Crystal, Case, Theory, Remark, Share of the conduction band edge on Cd [%], Spin splitting of the conduction band edge (minority minus majority) [eV]
"Cd-doped γ-InSe (space group R3m), 6.25% Cd on the In sublattice, 1.1×10²¹ cm⁻³", "bulk van der Waals crystal, ordered neutral dopants on the site next to 3 Se and 1 In in the layer's lower half along z, lattice fixed at undoped-host r2SCAN+rVV10 values, 3m site, without spin-orbit coupling", TASK on r2SCAN+rVV10 geometries, "not checked against measurements; another form is close in energy, and other methods may prefer it", 0.8, 0.007